Simulation summary

orthorhombic AgZn2GaS4 (Pmn21); r2SCAN; formation energy -0.80 eV atom⁻¹